1. NiCo3Si8 (R-3m, no. 166), at a pressure of 7.5 GPa: PBEsol density of states within about 0.4 eV of the Fermi level 0.258 states/eV per atom
2. Se (P3_121, no. 152), +2% biaxial strain parallel to (0001), zero out-of-plane strain: PBE+D3(BJ) mean distance to the nearest neighbour 2.436 Å, shortest distance from Se to its first shell of neighbours 2.436 Å, longest distance from Se to its first shell of neighbours 2.436 Å
3. GaScAl2O6 (Imm2, no. 44): SevenNet-l3i5 (machine-learned potential) lowest optical phonon at the zone centre (negative if imaginary) 90.29 cm⁻¹
4. Ag3Cu3Sn2 (P-6m2, no. 187), uniaxially strained by +2.4% along [1-100]: MACE-MPA-0 (machine-learned potential) volume 17.2 Å³ per atom
5. B4NP3 (R3m, no. 160): PET-MAD-S 1.6 (machine-learned potential) (remark: without LO-TO splitting) highest zone-center phonon frequency 1012 cm⁻¹
6. Li2HfMoO4 (P-6m2): PBEsol formation energy -2.24 eV per atom
7. ordered Sn0.25Si0.75O2 (P3, no. 143), (0001) plane strained biaxially by +3%: HSE06@PBE calculated band gap 5.24 eV
8. Sc2BGe2 (I4/mmm): WC formation energy -0.14 eV per atom